DFT results

At the r2SCAN+rVV10 level, Mg-substituted Pbca Hf<sub>0.5</sub>Zr<sub>0.5</sub>O<sub>2</sub> (antipolar orthorhombic), Mg/(all cations) = 3.12%, compensating O vacancy site fraction = 1.56% (film constrained in plane to the (111) net of the polar phase, biaxially strained by -1%, own lowest-energy orientation, alloy modeled by one Zr<sub>16</sub>Hf<sub>15</sub>MgO<sub>63</sub> SQS) shows a mean Bader charge of Mg of 1.77 e, a mean Bader charge of Hf of 2.72 e, a mean Bader charge of Zr of 2.69 e and a mean Bader charge of O of -1.36 e.